First-principles data

## cubic MgZrRhAl (F-43m)
r²SCAN results
remark: signs depend on the cell's orientation
linear electro-optic coefficient r41: 0.24 pm/V

## triclinic AlPSe3S (P1)
r²SCAN and r²SCAN+rVV10 results
remark: signs depend on the cell's orientation
linear electro-optic coefficient r52: -4.51 pm/V
linear electro-optic coefficient r41: -4.34 pm/V
linear electro-optic coefficient r63: -3.98 pm/V
linear electro-optic coefficient r51: 1.98 pm/V
linear electro-optic coefficient r11: 1.55 pm/V
linear electro-optic coefficient r22: 1.47 pm/V

## orthorhombic ZnBeSe2 (Pmc21)
r²SCAN results
remark: signs depend on the cell's orientation
linear electro-optic coefficient r33: -1.22 pm/V
linear electro-optic coefficient r23: 0.68 pm/V
linear electro-optic coefficient r42: 0.57 pm/V
linear electro-optic coefficient r51: 0.50 pm/V
linear electro-optic coefficient r13: 0.35 pm/V

## tetragonal Cu4TiS4 (I-42m)
r²SCAN results
remark: signs depend on the cell's orientation
linear electro-optic coefficient r41: -4.65 pm/V
linear electro-optic coefficient r63: -4.64 pm/V

## orthorhombic gallium monoxide (GaO) (Imm2)
r²SCAN results
remark: signs depend on the cell's orientation
linear electro-optic coefficient r33: 0.97 pm/V
linear electro-optic coefficient r51: 0.91 pm/V
linear electro-optic coefficient r13: 0.79 pm/V
linear electro-optic coefficient r23: 0.68 pm/V
linear electro-optic coefficient r42: -0.15 pm/V

## BaGeB2Se6 (P1)
r²SCAN results
remark: signs depend on the cell's orientation
linear electro-optic coefficient r51: 0.75 pm/V
linear electro-optic coefficient r23: 0.54 pm/V
linear electro-optic coefficient r63: -0.53 pm/V
linear electro-optic coefficient r42: -0.46 pm/V
linear electro-optic coefficient r52: -0.46 pm/V
linear electro-optic coefficient r41: -0.46 pm/V

## hexagonal CaAgSb (P63mc)
r²SCAN and r²SCAN+rVV10 results
remark: signs depend on the cell's orientation
linear electro-optic coefficient r13: -5.06 pm/V
linear electro-optic coefficient r51: -2.26 pm/V
linear electro-optic coefficient r33: 1.21 pm/V

## K3VO2(SO4)2 (P21)
r²SCAN results
remark: signs depend on the cell's orientation
linear electro-optic coefficient r12: -0.10 pm/V
linear electro-optic coefficient r61: -0.01 pm/V

## tetragonal magnesium tin nitride (MgSnN2) (I-42d)
r²SCAN results
remark: signs depend on the cell's orientation
linear electro-optic coefficient r63: 0.49 pm/V
linear electro-optic coefficient r41: 0.31 pm/V

## monoclinic Ag2HgSiSeS3 (Cm)
r²SCAN results
remark: signs depend on the cell's orientation
linear electro-optic coefficient r53: -2.84 pm/V
linear electro-optic coefficient r21: 1.08 pm/V
linear electro-optic coefficient r33: -0.14 pm/V
linear electro-optic coefficient r62: -0.06 pm/V

## SrZn(AsO4)(OH) (P212121)
r²SCAN results
remark: signs depend on the cell's orientation
linear electro-optic coefficient r41: -0.34 pm/V
linear electro-optic coefficient r63: -0.19 pm/V
linear electro-optic coefficient r52: -0.17 pm/V

## trigonal La6Al2SiS14 (P3)
r²SCAN results
remark: signs depend on the cell's orientation
linear electro-optic coefficient r33: -1.16 pm/V
linear electro-optic coefficient r11: -0.54 pm/V
linear electro-optic coefficient r22: -0.27 pm/V
linear electro-optic coefficient r13: -0.08 pm/V
linear electro-optic coefficient r41: 0.05 pm/V
linear electro-optic coefficient r51: -0.03 pm/V

## IrSi3As2 (P1)
r²SCAN results
remark: signs depend on the cell's orientation
linear electro-optic coefficient r62: 0.34 pm/V
linear electro-optic coefficient r13: 0.31 pm/V
linear electro-optic coefficient r22: -0.31 pm/V
linear electro-optic coefficient r52: 0.29 pm/V
linear electro-optic coefficient r41: 0.29 pm/V
linear electro-optic coefficient r43: 0.22 pm/V

## trigonal GaGeAsSe (P3m1)
r²SCAN and r²SCAN+rVV10 results
remark: signs depend on the cell's orientation
linear electro-optic coefficient r33: -2.12 pm/V
linear electro-optic coefficient r51: -1.49 pm/V
linear electro-optic coefficient r13: -0.98 pm/V
linear electro-optic coefficient r22: -0.51 pm/V

## monoclinic Ba3SrMg2Si4O14 (Cm)
r²SCAN results
remark: signs depend on the cell's orientation
linear electro-optic coefficient r13: -0.14 pm/V
linear electro-optic coefficient r53: -0.04 pm/V
linear electro-optic coefficient r31: 0.03 pm/V
linear electro-optic coefficient r33: 0.02 pm/V

## monoclinic SnSbBS4 (P21)
r²SCAN and r²SCAN+rVV10 results
remark: signs depend on the cell's orientation
linear electro-optic coefficient r12: -10.7 pm/V
linear electro-optic coefficient r22: -2.93 pm/V
linear electro-optic coefficient r52: 2.44 pm/V
linear electro-optic coefficient r61: -1.92 pm/V
linear electro-optic coefficient r43: -0.69 pm/V
linear electro-optic coefficient r63: 0.53 pm/V